r2SCAN+rVV10//rev-vdW-DF2 gives the reaction Ti(CH3)Cl3* + AlCl2* → Ti(CH3)Cl2* + AlCl3* on Al-terminated Al3Ti(110) (remark: the same calculation in rev-vdW-DF2 missed its lab check; may include the slab's own magnetism) an activation energy E_a (reference: reactants adsorbed separately) of 0.30 eV.

rev-vdW-DF2 predicts that the band of the symmetric N-C stretch of CH3 bonded to N (one mode per cell) at the reacting site after the step SiMe3(NMe2) → SiMe3* + NMe2* on bare Au(111) (1.2 nm² cell) (remark: not checked against measurements; the real surface's full reconstruction is left out; the product may have lower forms) has an absolute IR intensity A per cell (E-field perpendicular to the surface) of 13 km/mol.

transition-state theory on r2SCAN+rVV10 gives one H2 molecule in non-crystalline Y2Si2O7 (at one cell's bottleneck, in a ring of 3 Y, 3 Si and 6 O atoms, centred 1.97 Å from the nearest atom of the undisturbed glass, closest contact H to O 1.90 Å) (remark: not checked against measurements; a learned potential made the glass; uncertain by an order of magnitude or more; a real film may be far more permeable) a cell-specific log10 permeability (mol/(m s Pa), dilute gas, T = 25 °C) of -30.0, a cell-specific log10 permeability (mol/(m s Pa), dilute gas, T = 200 °C) of -23.9, a cell-specific log10 permeability (mol/(m s Pa), dilute gas, T = 400 °C) of -20.8 and a cell-specific log10 permeability (mol/(m s Pa), dilute gas, T = 900 °C) of -17.6.

r²SCAN gives migration of the tin interstitial in AlAs (path: the lowest for long-range travel, charge +2) (remark: not checked against measurements) a migration barrier E_m of 0.95 eV.

LAK with a full core hole on r2SCAN geometries gives an O atom (neighbours Zn at 1.98 Å (which has 4 O), Zn at 1.98 Å (4 O), In at 2.18 Å (6 O), In at 2.18 Å (6 O)) in amorphous In-Zn oxide (In:Zn = 1:5) (defect-free, quenched sample 3, 1 eV broadening, energy scale calibrated to ZnO's measured peak) (remark: not checked against measurements; a learned potential made the glass) an O K-edge absorption cross section at the 1st of 3 peaks of 1.28 Mb, an O K-edge XAS intensity at the top of peak 2 of 3 (as a cross section) of 0.61 Mb and a peak absorption cross section σ_peak at the oxygen K edge (3rd peak out of 3) of 0.66 Mb.

RPBE//rev-vdW-DF2 gives CH3Br on the Sc/Si-terminated ScSi(010) surface (c < a < b setting) (remark: the same calculation in rev-vdW-DF2 missed its lab check on binding energies) a free energy of adsorption with harmonic vibrational contributions at 200 °C and 10 Pa of 0.90 eV, a free energy of adsorption with harmonic vibrational contributions at 300 °C and 10 Pa of 1.11 eV and a free energy of adsorption with harmonic vibrational contributions at 400 °C and 10 Pa of 1.32 eV.

LAK on r2SCAN geometries gives a Ga atom (bonded to 4 O at 1.82 to 1.89 Å) in amorphous In-Ga-O with In:Ga = 1:2 (quenched sample no. 6, free of defects) (remark: such values missed their lab check; a learned potential made the glass) a ⁷¹Ga C_Q of 23.7 MHz.

PBEsol predicts that the band of the scissor of SiH2 bonded to two Ge (one mode per cell) at the reacting site before the step SiH2* → Si* + H2(g) (bridging the two atoms of one dimer (Ge and Ge)) on otherwise H-covered Si(001)-2×1, with its top layer of Ge (2.4 nm² cell) (remark: not checked against measurements; rough, from few k-points) has an in-plane IR intensity per cell (x + y) of 0.0 km/mol.

optB86b-vdW on r2SCAN geometries gives sodium diffusion via vacancies in Re (P63/mmc, hexagonal) (substitutional on the Re site, paired with V_Re) (remark: not checked against measurements) an activation energy for migration within the (001) plane of 1.62 eV, an upper bound on the barrier to 3D long-range migration, E_m of 1.81 eV, an energy of the highest solute–vacancy exchange transition state above the lowest-energy solute–vacancy pair of 0.34 eV and a vacancy–solute binding energy, positive for attraction of 0.44 eV.

HSE06 ΔSCF on r2SCAN geometries gives a Zn atom (neighbours O at 1.87, 1.92, 1.97 and 2.30 Å; nearest metal Ga at 2.87 Å; 2.61 Å from the defect) at an O vacancy (charge +2; the missing O was bonded to 2 Ga and 1 Zn; nearest metals Ga at 1.9 Å, Zn at 2.6 Å, Ga at 2.6 Å, Ga at 3.3 Å and Zn at 3.4 Å) in amorphous In-Ga-Zn oxide (In:Ga:Zn = 1:3:2) (remark: not checked against measurements; a learned potential made the glass; without the cell's charged background, about 0.2 eV higher per unit of positive charge) a ΔE_B(Zn 2p) with respect to the pristine-film Zn average of 0.03 eV.

ωB97M-V//ωB97X-D3(BJ) gives the gas-phase protolysis SnCl2 + CH3C(O)OH → Sn(CH3C(O)O)Cl + HCl an enthalpy of reaction at 298 K of -8.3 kJ/mol, a Gibbs free energy change for the reaction at 100 °C and 1 bar of 2.5 kJ/mol, a Gibbs free energy change for the reaction at 200 °C and 1 bar of 5.4 kJ/mol, a Gibbs free energy change for the reaction at 300 °C and 1 bar of 8.2 kJ/mol and a Gibbs free energy change for the reaction at 400 °C and 1 bar of 11.0 kJ/mol.

r2SCAN+rVV10 predicts that wurtzite ZnO with yttrium substituted on 4.17% of cation sites and a compensating cation-vacancy concentration of 2.08% of cation sites (zero stress, one Zn45Y2O48 SQS supercell, coherent switching path through the planar layered-hexagonal structure) (remark: includes an atom's hop to another site) has a volume per cation site (TS) of 22.57 Å^3, a lattice parameter ratio c/a of the transition-state structure of 1.289 and a theoretical band gap (at the transition state) of 1.5 eV.

transition-state theory on RPBE with r2SCAN+rVV10's prefactor predicts that one adsorbed ruthenium atom at a step with a triangular microfacet (B type) on the (0001) surface of osmium (remark: the same calculation in r2SCAN+rVV10 missed its lab check on barriers; functionals disagree on its spin) has a Γ_hop per path on the terrace at 25 °C of 140 s⁻¹, a Γ_hop per path on the terrace at 100 °C of 16000 s⁻¹, a Γ_hop per path on the terrace at 250 °C of 3.9e+06 s⁻¹ and a Γ_hop per path on the terrace at 400 °C of 8.1e+07 s⁻¹.

HSE06 predicts that Ga on Mg's site next to a vacancy of Mg in MgO (Fm-3m) (charge +2, spin 3/2, about C2v symmetry, nucleus: Mg with 6 O at 2.03 to 2.20 Å, 4.78 Å from the atom with the most spin, mean of 2 alike) (remark: the isotropic part lacks core polarization) has a ²⁵Mg isotropic hyperfine coupling constant of 1.44 MHz and a b(²⁵Mg) = (A∥ − a)/2 of -0.22 MHz.

RPBE ΔSCF on r2SCAN+rVV10 geometries predicts that a C atom (bonded to O and 2 C, and to Ta of the surface; one of 2 alike) of intact adsorbed hexafluoroacetylacetone (enol) on clean Ta(110) surface (surface coverage 0.81 nm⁻²) (remark: not checked against measurements) has a core-level C 1s binding-energy shift (relative to C bonded to O and 2 C in gaseous Hhfac, a mean over 2 such atoms, after adding the adsorbate-free surface's work function) of -3.56 eV.

harmonic transition-state theory on optB88-vdW//rev-vdW-DF2 gives the decomposition of Ta(CH3)3Cl2* to Ta(CH2)(CH3)2Cl2* + H* over silicon-terminated TaSi2(10-12) with preadsorbed iodine (6.5 atoms/nm²) (slab area 1.53 × 10⁻¹⁴ cm² per cell) (remark: the same calculation in rev-vdW-DF2 missed its lab check on clean surfaces' barriers; the surface itself rearranges; the layer rearranges into a higher form than its reference, and a lower one may exist; the search may have missed a lower arrangement of the layer; may be too fast, as any rise to the separated fragments isn't counted) a log10(s_r) at 300 °C, with s_r the reactive sticking coefficient without blocking by the layer of -21.5.

r2SCAN+rVV10//rev-vdW-DF2 gives the HCOOH* → HCOO* + H* step on the (0001) facet of Ru precovered with 1.3 hfac per nm² (1.59 nm² cell, hfac: hexafluoroacetylacetonate) (remark: the same calculation in rev-vdW-DF2 missed its lab check on clean surfaces' barriers; the clean surface's cell may differ in width) an E_TS(covered) − E_TS(clean), both relative to the gas phase of -0.08 eV.

HISS predicts that nickel on the titanium site in anatase TiO2 (total magnetic moment 0 μB for q = 0 and 1 μB for q = -1) (remark: the same atoms are lower as another defect; such values missed their lab check) has a vertical optical emission energy, conduction band to defect, charge 0 before capture of 2.08 eV and a vertical photoionization energy for electron emission from charge state -1 of 4.21 eV.

RPBE//r2SCAN+rVV10 predicts that the reaction Al* + 3 F* + 2 SiI4(g) → Al vacancy + AlFI2(g) + 2 SiFI3(g) at a top Al atom (originally bonded to 5 F) on α-AlF3(11-20) (1.39 nm² cell) (remark: r2SCAN+rVV10 missed its lab check on which materials etch) has an overall ΔE per removed atom of 1.82 eV.

HSE06 on r2SCAN geometries predicts that a Zn atom (with a share of the trapped electrons; neighbours O at 1.95, 2.23 and 2.27 Å; nearest metal Ga at 2.40 Å; 1.78 Å from the defect) at an O vacancy with one H 2.7 Å away (charge -1; as H on metal; the missing O was bonded to 1 Ga and 2 Zn; the metals nearest to the vacant site are Ga at 1.4 Å, Zn at 1.8 Å, Ga at 2.9 Å, Zn at 3.4 Å and Ga at 3.7 Å) in amorphous InGaZnO4 of low density (5.53 g/cm³) (remark: such values missed their lab check; a learned potential made the glass; metals trap two of the electrons, and in HSE06 such forms are almost never as stable as charge +1) has a QCC C_Q for Zn-67 of -38.6 MHz and an electric field gradient asymmetry parameter of 0.12.

PBE0-D3(BJ)/SMD//B3LYP-D4 gives cleavage of Si-O in Si(CH2CH2CF3)(OH)2-OSiH3(aq) under acid hydrolysis by H3O⁺, cluster model of a low-k dielectric film or silane monolayer (associative attack at 1 molar etchant, with 3 more water molecules included explicitly) (remark: this method missed its lab check; the change with temperature is unreliable; probably too high, as the hydronium must stay beside the bond) a log10 k (Eyring, per bond, k in s⁻¹, 80 °C, 1 M etchant) of -3.2 and a log10 k (Eyring, per bond, k in s⁻¹, 160 °C, 1 M etchant) of -2.4.

r²SCAN gives Pd migration by the vacancy mechanism in VN (P-6m2) (on V's site, paired with a vacancy of V) (remark: a structure wasn't relaxed in its final electronic state) a Bader charge on Pd at the saddle point of 0.45 e, a Pd magnetic moment at the saddle point of 0.01 μ_B, a transition-state relaxation volume of 5.5 Å^3, a nearest palladium-nitrogen distance at the transition state of 2.08 angstrom and a nearest palladium-vanadium distance at the transition state of 2.61 angstrom.

CCSD(T)//ωB97X-D3(BJ) predicts that the homogeneous gas reaction in which Pt(CH3)2 oxidatively adds PH3 to afford PtH(CH3)2(PH2) (remark: the same calculation in ωB97M-V missed its lab check on activation energies; a lower saddle may exist; strong spin-orbit coupling is left out; its basis overbinds saddles with such heavy atoms, so the barrier is probably too low) has a 298 K activation enthalpy for the triplet channel measured from the separated-reactant asymptote of 124.8 kJ/mol.

RPBE ΔSCF on r2SCAN+rVV10 geometries gives a W atom (in Cl4W; bonded to 4 Cl, and to 4 W of the surface) of reacted WCl6 (split into Cl4W (on W) and 2 × Cl (on W)) on clean W(110) surface (surface coverage 0.88 nm⁻²) (remark: its lab check passed, but had no case like this; other products may be lower; less sure for a transition metal in a compound) an E_B(W 4f7/2) (E_F = 0, calibrated to one experimental line) of 31.65 eV and a ΔBE(W 4f7/2) vs. the substrate peak of 0.26 eV.

HSE06 predicts that a fluorine–lanthanum defect pair (F_O–La_Hf) in m-HfO2 (charge -1, spin 1/2, on the O site with 3 Hf at a mean 2.08 Å, about C1 symmetry, nucleus: Hf with 7 O at 2.04 to 2.25 Å, 5.62 Å from the atom with the most spin) (remark: hardly checked against measurements for such a metal; this charge is never the stable one; the orbital term is left out, and may be large; the isotropic part lacks core polarization) has an isotropic component of the ¹⁷⁷Hf hyperfine tensor of 17.0 MHz and a dipolar ¹⁷⁷Hf hyperfine coupling constant T (A∥ = a_iso + 2T) of -0.42 MHz.

ωB97M-V//ωB97X-D3(BJ) predicts that the gas-phase reaction CoCp2 + Si(OCH3)(OSiH3)3 → Co(CH3O)Cp + Si(OSiH3)3(cyclo[CHCHCHCHCH]) (second reactant: a molecular model of a methoxy group; surface modeled: silica) (remark: not checked against measurements) has an enthalpy of reaction at 298 K of 172.9 kJ/mol, a Gibbs free energy change for the reaction at 100 °C and 1 bar of 165.0 kJ/mol, a Gibbs free energy change for the reaction at 200 °C and 1 bar of 162.5 kJ/mol, a Gibbs free energy change for the reaction at 300 °C and 1 bar of 159.9 kJ/mol and a Gibbs free energy change for the reaction at 400 °C and 1 bar of 157.2 kJ/mol.

r2SCAN+rVV10 predicts that the band of the C-C stretch of CH3 bonded to C (mixed with the antisymmetric N-C stretch of CH2 bonded to C and N; the highest in wavenumber of 3 such; one mode per cell) at the reacting site after the step O-H* + SiMe3(NEt2) → O-SiMe2(NEt2)* + CH4 on α-cristobalite SiO2(101) with 4.9 single silanols per nm² (1.6 nm² cell) (remark: such values missed their lab check in r2SCAN+rVV10; the product may have lower forms) has a harmonic frequency ω of 1075 1/cm.

LAK on r2SCAN geometries predicts that a Zn atom (bonded to 4 O; 3.27 Å from the defect) at interstitial H (charge -1; as a hydroxyl; nearest metals Zn at 2.2 Å, Zn at 2.2 Å, Zn at 2.6 Å, In at 2.7 Å and In at 2.9 Å) in amorphous In-Zn-O with In:Zn = 1:2 (remark: such values missed their lab check; a learned potential made the glass; it may ionize in a larger cell; metals trap two of the electrons, and in HSE06 such forms are almost never as stable as charge +1) has a QCC C_Q for Zn-67 of 17.5 MHz.

r2SCAN+rVV10 gives BaZrO3 in the perovskite structure with 1 Nb and 1 N substituting for Zr and O, respectively, per 8 f.u. (minimum-energy configuration among those sampled, fully optimized, P4 symmetry, a ≤ b ≤ c in pseudocubic notation) (remark: this method missed its lab check) a soft-mode frequency (E ∥ a) of 112 1/cm, a frequency of the b-polarised soft phonon of 112 1/cm, a soft TO mode frequency for E ∥ c of 117 1/cm, a fractional soft-mode contribution to ε_ion along a of 0.44, a soft-mode fraction of the ionic dielectric tensor component ε_ion,bb of 0.44 and a soft-mode share of the c-axis lattice permittivity of 0.46.

HSE06 gives O interstitial near the interfaces of Hf0.5Zr0.5O2 on SiO2 on Si(001) (d = 0.6 Å into Si from interface 1, upper SiO2/Si(001) face, 2-fold Si coordination for q = 0, 2-fold for q = -2) (remark: one site in one model; one charge is only metastable; its rebonding leaves an atom further out short of a bond; the defect moves or rebonds away from this site; not converged with the cell's size; its depth differs with its charge; this method missed its lab check) a trap energy E_T − E_V for the 0/-1 transition, referenced to the Si valence band of 1.79 eV, a (0/-1) charge transition level below the CBM of Si of -0.66 eV, an E(0/-1) − E_V, with E_V of amorphous SiO2 of 5.64 eV, a thermodynamic transition level (0/-1), energy below the conduction band minimum of amorphous SiO2 of 1.83 eV, an E(0/-1) − E_V, with E_V of amorphous Hf0.5Zr0.5O2 of 4.89 eV and a thermodynamic transition level (0/-1), energy below the conduction band minimum of amorphous Hf0.5Zr0.5O2 of 0.42 eV.

HSE06 predicts that chromium on the zinc site in ordered Mg0.125Zn0.875Se (F-43m, cubic) (alloy with ordered site occupancy, 4b crystallographic site with 4 adjacent selenium atoms, 2.47 Å away on average) has a d_min(Cr–Se), q = +1 of 2.43 angstrom, a magnitude of the Cr displacement from its lattice site for defect charge +1 of 0.06 angstrom, a d_min(Cr–Se), q = 0 of 2.49 angstrom, a magnitude of the Cr displacement from its lattice site for defect charge 0 of 0.02 angstrom, a d_min(Cr–Se), q = -1 of 2.55 angstrom and a magnitude of the Cr displacement from its lattice site for defect charge -1 of 0.00 angstrom.

G0W0@ωB97X-D3(BJ)//ωB97X-D3(BJ) predicts that gaseous IrCp(C2H4)(CO) (name: carbonyl(cyclopentadienyl)(ethylene)iridium) (remark: not checked against measurements) has a binding energy of the occupied level numbered 1 from the HOMO, degenerate sets counted once of 7.5 eV, a binding energy of the occupied level numbered 2 from the HOMO, degenerate sets counted once of 8.1 eV, a binding energy of the occupied level numbered 3 from the HOMO, degenerate sets counted once of 9.2 eV, a binding energy of the occupied level numbered 4 from the HOMO, degenerate sets counted once of 9.7 eV, a binding energy of the occupied level numbered 5 from the HOMO, degenerate sets counted once of 10.7 eV and a binding energy of the occupied level numbered 6 from the HOMO, degenerate sets counted once of 11.0 eV.